InSnZn [F-43m], (110) face, 18.6 Å thin film by hybrid DFT (HSE06) -> computed band gap 0.00 eV
In5Ni2Zr [I4/mmm], (100) face, 10.8 Å thin film by DFT (LDA) -> computed band gap 0.00 eV
CoFe2Ni3 [P-3m1], (11-20) face, 7.4 Å thin film by HSEsol -> computed band gap 0.00 eV
C5Ta4W [C2/m], (100) face, 18.0 Å thin film by hybrid DFT (HSE06) -> computed band gap 0.00 eV
AlMnRuTi [F-43m] by PBEsol+DMFT -> computed band gap 0.00 eV
Al2Au8Y [C2/m], (110) face, 4.0 Å thin film by hybrid DFT (HSE06) -> computed band gap 0.00 eV
FeNi2 [I4/mmm] by DFT-PBEsol -> computed band gap 0.00 eV
Sn2V [P6422], (11-20) face, 11.3 Å thin film by DFT-PBEsol (remark: doubtful) -> computed band gap 0.00 eV